{"formula": "β-Si3N4(0001) with 6.0 NH2/nm² and 6.0 NH/nm²", "case": "band of the symmetric N-H stretch of weakly hydrogen-bonded NH2 bonded to Si (one mode per cell) at the reacting site after the step N-H* + SiH3(NiPr2) → N-SiH3* + HNiPr2, cell area 1.5 nm²", "xc": "r²SCAN+rVV10", "remark": "such values missed their lab check in r2SCAN+rVV10; the product may have lower forms; rough for a hydrogen-bonded group", "anharmonic wavenumber (Morse estimate) [cm-1]": 3341}
{"formula": "amorphous SiO2 with 4.1 OH per nm²", "case": "band of the O-H stretch of weakly hydrogen-bonded OH bonded to Si (3 modes per cell) at the reacting site after the step O-H* + HfCl4 → O-HfCl3* + HCl, 1.5 nm² cell", "xc": "r²SCAN+rVV10", "remark": "such values missed their lab check in r2SCAN+rVV10; one small patch, and a learned potential made the glass; the product may have lower forms; rough for a hydrogen-bonded group", "anharmonic wavenumber (Morse estimate) [cm-1]": 3541}
{"formula": "NH2/NH3-terminated GaN(0001) (3:1 ratio, all surface Ga atoms capped)", "case": "band of the antisymmetric N-H stretch of weakly hydrogen-bonded NH2 bonded to Ga (the higher in wavenumber of 2 such; 3 modes per cell), cell area 1.0 nm²", "xc": "r²SCAN+rVV10", "remark": "the slab has an unscreened polarization field; rough for a hydrogen-bonded group", "anharmonic wavenumber (Morse estimate) [cm-1]": 3391}
{"formula": "hydroxylated alpha-Al2O3 (0001) carrying 15.3 × 10¹⁴ bridging OH/cm²", "case": "band of the O-H stretch of hydrogen-bonded OH bonded to two Al (one mode per cell) at the reacting site after the step O-H* + SiMe2(NMe2)2 → O-SiMe2(NMe2)* + HNMe2, cell area 1.4 nm²", "xc": "r²SCAN+rVV10", "remark": "such values missed their lab check in r2SCAN+rVV10; the product may have lower forms; rough for a hydrogen-bonded group", "anharmonic wavenumber (Morse estimate) [cm-1]": 2854}
{"formula": "In2O3(111) (bixbyite, hydroxylated, 3.4 bridging OH/nm²)", "case": "band of the O-H stretch of weakly hydrogen-bonded OH bonded to three In (the lower in wavenumber of 2 such; one mode per cell) at the reacting site after the step O-H* + HfCl4 → O-HfCl3* + HCl, cell area 1.8 nm²", "xc": "r²SCAN+rVV10", "remark": "such values missed their lab check in r2SCAN+rVV10; the product may have lower forms; rough for a hydrogen-bonded group", "anharmonic wavenumber (Morse estimate) [cm-1]": 3345}
{"formula": "AlN(10-10) surface with each top-layer Al capped by one NH2 and each top-layer N by one H", "case": "band of the antisymmetric N-H stretch of weakly hydrogen-bonded NH2 bonded to Al (6 modes per cell) at the reacting site before the step N-H* + HfCl4 → N-HfCl3* + HCl, cell area 0.9 nm²", "xc": "r²SCAN+rVV10", "remark": "rough for a hydrogen-bonded group", "anharmonic wavenumber (Morse estimate) [cm-1]": 3395}
{"formula": "hydroxylated monoclinic HfO2(-111), with 2.3 terminal OH and 2.3 bridging OH per nm²", "case": "band of the O-H stretch of hydrogen-bonded OH bonded to two Hf (one mode per cell) at the reacting site after the step O-H* + SiMe3Cl → O-SiMe3* + HCl, 1.3 nm² cell", "xc": "r²SCAN+rVV10", "remark": "such values missed their lab check in r2SCAN+rVV10; the product may have lower forms; rough for a hydrogen-bonded group", "anharmonic wavenumber (Morse estimate) [cm-1]": 3224}
{"formula": "amorphous InGaZnO4 with 6.9 OH/nm²", "case": "band of the O-H stretch of hydrogen-bonded OH bonded to In and Zn (one mode per cell), cell area 1.2 nm²", "xc": "r²SCAN+rVV10", "remark": "such values missed their lab check in r2SCAN+rVV10; one small patch, and a learned potential made the glass; rough for a hydrogen-bonded group", "anharmonic wavenumber (Morse estimate) [cm-1]": 3484}